First-principles data

Crystal & Symmetry & Case & Theory & Result \\
\hline
ordered Ga0.5Al0.5As & No. 156 & - & GFN1-xTB (tight binding) & VRH shear modulus G 29.42 GPa; Young's modulus E in the Hill approximation 76.10 GPa; stiffness matrix element C11 104.6 GPa; stiffness matrix element C12 46.39 GPa; stiffness matrix element C13 31.64 GPa; stiffness matrix element C33 124.1 GPa \\
ordered Ga0.5Al0.5P0.5As0.5 & No. 25 & biaxial ε_∥ = +0.5%, (001) plane & HSE03 & theoretical E_g 1.9 eV \\
NiMo2 & No. 225 & - & MACE-MPA-0 (machine-learned potential) & volume 16 Å^3/atom \\
Co6MoNb & No. 187 & -2.25% uniaxial deformation along [0001] & PET-OMat-S (machine-learned potential) & energy difference ΔE with respect to the unstrained lattice 7.026 meV atom⁻¹; uniaxial tensile stress (negative in compression) -8.645 GPa \\